Calculated properties

Crystal  Symmetry  Theory  Result
Sr2BiSbO6  C2/m  r2SCAN  CBM effective mass 0.43 mₑ
tetragonal Y2AsO2  I4/mmm, tetragonal  LDA  density of states N(E) averaged over approximately EF ± 0.4 eV 0.190 states/eV per atom